Simulation summary

formula & system & method & remark & new nitrogen–zinc bond length in the product [Å] \\
\hline
fluorinated wurtzite ZnO (10$\bar{1}$0) surface with an F coverage of 11.9 nm⁻² & ligand transfer F* + Si(CH3)3(NMe2) → NMe2* + SiF(CH3)3, which hands NMe2 to a top Zn atom (originally bonded to 4 F and 1 O), surface unit cell of 1.34 nm² & r2SCAN+rVV10 & the surface is metastable, as it has a lower form & 1.99 \\